DFT results

At the r2SCAN+rVV10 level, SiMe3(OMe) adsorbed on fluorinated α-Al2O3(0001), with 15.3 bridging F per nm² (coverage 0.73 per nm², intact) shows a minimum nonbonded O(ads)···Al(surf) distance of 3.38 angstrom.